{"compound": "hexagonal GaN", "system": "V_N, total magnetization (μB): 1 for q = +2, 0 for q = +1", "method": "HISS", "remark": "one charge is never the lowest (negative U); such barriers missed their lab check, and real ones can be far lower", "classical electron capture barrier at charge +2 from the configuration coordinate diagram [eV]": 1.33, "nonradiative electron capture barrier in the Marcus approximation, charge state +2 before capture [eV]": 1.27, "height of the crossing point above the initial-state minimum in the configuration coordinate diagram, hole capture at q = +1 [eV]": 0.00, "non-radiative hole-capture barrier by Marcus theory, starting from charge state +1 [eV]": 0.00}
{"compound": "loss of Cl⁻ from SiCl(SH) on gas-phase electron attachment to leave neutral Si(SH)", "method": "B2GP-PLYP-D3(BJ)//ωB97X-D3(BJ)", "remark": "not checked against measurements", "thermodynamic threshold energy at 0 K [eV]": 0.78}
{"compound": "fcc Cu(111) / Ca-terminated CrB-type CaSi(010) junction", "system": "lowest layer listed first, 6 and 2 surface cells matched, strain within 1.9%, close-packed rows parallel", "method": "LAK + Landauer transport", "remark": "the same calculation in r2SCAN missed its lab check on sharp joins of pure metals; an idealized interface; sensitive to the cell, as the crystal has few channels; a lower structure may exist", "resistance-area product [fΩ m²]": 8.55, "electron reflection coefficient R (mean), bottom Cu side incidence [%]": 92.5, "mean R for electrons entering the interface from the upper CaSi [%]": 49.7, "Landauer–Büttiker conductance per unit area [×10¹⁵ S/m²]": 0.08314}
{"compound": "otherwise adsorbate-free Si(001)-(2×1) capped by one monolayer of Ge", "system": "reaction Cl* + H* → HCl(g) (recombinative desorption) at the two atoms of one dimer (Ge-Cl and Ge-H), cell cross-section 2.36 nm² parallel to the surface", "method": "RPBE//r2SCAN+rVV10", "remark": "r2SCAN+rVV10 missed its lab check on barriers", "forward activation energy [eV]": 1.45, "ΔE‡_rev (adsorbed products) [eV]": 0.11, "ΔE‡_overall, largest rise from any state to a subsequent one, desorption step included [eV]": 1.45}
{"compound": "t-HfO2:Ba (P42/nmc) with 9.38% Ba on the cation sublattice and 4.69% charge-compensating V_O on the O sublattice", "system": "no applied stress, one SQS realization with cell contents Hf29Ba3O61", "method": "r2SCAN+rVV10", "remark": "the tetragonal cell is distorted, and is tetragonal only on average", "average dynamical charge of Ba, Born (transverse) [e]": 2.83, "average dynamical charge of Hf, Born (transverse) [e]": 5.17, "average dynamical charge of O, Born (transverse) [e]": -2.60}
{"compound": "intergranular diffusion of titanium along the Σ5(310)[001] symmetrical tilt boundary of bcc molybdenum", "method": "GGA-PBEsol", "remark": "the same calculation in r2SCAN missed its lab check", "migration energy of the Ti–vacancy pair on Mo sites along [001] [eV]": 1.70, "migration energy of the Ti–vacancy pair on Mo sites along [1-30] [eV]": 1.70, "energy barrier for Ti interstitial or interstitialcy migration along [001] [eV]": 0.79, "energy barrier for Ti interstitial or interstitialcy migration along [1-30] [eV]": 1.19}
{"compound": "reaction Mo(CH3C(CH2)(CH3)N)* → Mo* + CH3C(CH2)(CH3)N* on Si-terminated hexagonal MoSi2(10-11)", "method": "r2SCAN+rVV10//rev-vdW-DF2", "remark": "the same calculation in rev-vdW-DF2 missed its lab check; the saddle has no imaginary mode on a rigid slab; the surface itself rearranges; the barrier may be too low, as DFT didn't follow the whole path; a much lower path may exist", "energy barrier for the surface reaction from the adsorbed initial state [eV]": 1.71}
{"compound": "wurtzite ZnO with 33.3% Mg on the cation sublattice", "system": "fully relaxed, one Zn32Mg16O48 SQS, uniform switching through the layered hexagonal (P6_3/mmc) structure", "method": "LDA", "remark": "the same calculation in r2SCAN+rVV10 missed its lab check; real films switch at far lower fields", "intrinsic coercive field for forward switching, from the steepest slope of the energy path [MV/cm]": 13.1, "intrinsic Ec from the steepest slope of the path (backward) [MV/cm]": 12.8}